| formula | system | theory | remark | transition level below conduction band (+2/0) [eV] | transition level above valence band (+2/0) [eV] |
|---|---|---|---|---|---|
| peroxide defect formed by hole self-trapping (charge state +2) in a-InGaZnO₄ (cooling rate 3 K/ps) | on atoms within a few Å of an O site at the VBM, initially bonded to Ga (1.82 Å), Zn (1.89 Å) and Zn (1.90 Å) | HISS | a learned potential made the glass; not checked against measurements, and a related check on crystals missed; one site in one model | 2.11 | 1.55 |